Simulation summary

HgPbSe2 (I-42d) was studied in PBEsol (remark: doubtful: the cell is unstable against strain in DFT), where its elastic constant C11 equals 47.88 GPa, its elastic constant C12 equals 40.50 GPa, its elastic constant C13 equals 38.98 GPa, its elastic constant C33 equals 40.85 GPa and its elastic constant C44 equals -2.10 GPa.
Cu3PSe4 (I-42m) was studied in PBEsol, where its shear modulus (Hill average) equals 28.33 GPa, its Young's modulus (Hill average) equals 75.54 GPa, its elastic constant C11 equals 100.4 GPa, its elastic constant C12 equals 62.12 GPa, its elastic constant C13 equals 64.71 GPa and its elastic constant C33 equals 95.88 GPa.
C7H3ClN2O2 (P-1) (under 4.5 GPa) was studied in r2SCAN+D3(BJ), where its longest distance from H to its first shell of neighbours equals 1.080 Å and its change in volume equals -17.70 %.
Within HSE06, B2 CuPd is found to have a bulk modulus of 149 GPa.
AlMn3Ta2 (Cmmm) was studied in PET-OMat-S (machine-learned potential), where its volume equals 13.8 Å³/atom.
AlCd2CuTe4 (I-42m) was studied in LDA, where its electron effective mass equals 0.08 m_e.
Within PET-OMat-S (machine-learned potential), Hf3PdCoPtAl3 (P-6) is found to have a lowest optical phonon at the zone centre (negative if imaginary) of 91.83 cm⁻¹.
ordered Zr0.5Ti0.5N (C2/m) (ε_[100] = -4.5%, uniaxial) was studied in r2SCAN, where its density of states within about 0.2 eV of the Fermi level equals 0.372 states/eV per atom, its energy relative to the unstrained cell equals 26.48 meV/atom and its uniaxial stress, positive in tension equals -16.88 GPa.
CrPS3 (C2/m) was studied in rev-vdW-DF2, where its density of states within about 0.2 eV of the Fermi level equals 0.440 states/eV per atom, its spin polarisation near the Fermi level equals -3.96 % and its largest spin moment on one atom equals 2.636 μB.
Ca4Sb2S (I-42d) (+1% biaxial strain in (001), no Poisson relaxation) was studied in HSE06, where its mean distance to the nearest neighbour equals 2.997 Å, its shortest distance from S to its first shell of neighbours equals 2.963 Å and its longest distance from S to its first shell of neighbours equals 2.963 Å.
Within r2SCAN, NaCl-type YS (remark: without LO-TO splitting) is found to have a highest zone-center phonon of 291 cm-1.
Within HSE06, AlCu5Ir (R3m) is found to have a calculated band gap of 0.00 eV.